1. Zr6N5 in C2/m, No. 12, neutral vacant nitrogen site (VN): r²SCAN change in net magnetic moment per vacancy 0.00 Bohr magnetons
2. VPbKO4 in Pnma, No. 62, neutral vacant oxygen site (Va_O): r²SCAN change in net magnetic moment per vacancy 0.00 Bohr magnetons
3. ordered In0.5Al0.5Sb in P-4m2, No. 115, neutral vacant aluminum site (VAl): r2SCAN+rVV10 change in net magnetic moment per vacancy 0.00 Bohr magnetons
4. ZrUC2 in R-3m, No. 166, neutral vacant carbon site (VC): r²SCAN change in net magnetic moment per vacancy 1.37 Bohr magnetons
5. Zr4MnCu in P4/mcc, neutral Zr vacancy: r²SCAN change in net magnetic moment per vacancy 0.00 Bohr magnetons
6. AlPt2Tb in Pnma, No. 62, neutral vacant platinum site (VPt): r²SCAN (remark: 4f moments left out) change in net magnetic moment per vacancy 0.00 Bohr magnetons
7. ilmenite SnCdO3 in R-3, No. 148, neutral vacant oxygen site (VO): HSE change in net magnetic moment per vacancy 0.00 Bohr magnetons
8. Ca2BiO6As in Cmc21, No. 36, neutral vacant bismuth site (VBi): r²SCAN change in net magnetic moment per vacancy 1 Bohr magnetons
9. low-temperature tetragonal NiLa2O4, neutral vacant oxygen site (VO): r²SCAN change in net magnetic moment per vacancy 0.00 Bohr magnetons
10. Zn2CdMg2S5 in Cmc21, No. 36, neutral vacant cadmium site (VCd): r²SCAN change in net magnetic moment per vacancy 0.00 Bohr magnetons
11. Pd6Pr3Sb5 in Pmmn, No. 59, neutral vacant antimony site (VSb): r²SCAN (remark: 4f moments left out) change in net magnetic moment per vacancy 0.00 Bohr magnetons
12. K2Sb4S7 in C2/c, No. 15, neutral vacant sulfur site (VS): r²SCAN change in net magnetic moment per vacancy 0.00 Bohr magnetons